Formula, Symmetry, Theory, Result
Ge1 Ni1 O6 Y2, #148, r2SCAN+rVV10, net magnetic moment μ 0.20 Bohr magnetons per atom
Al1 Mo2 W1, #40, PBEsol, Debye temperature from elastic wave velocities 470.7 K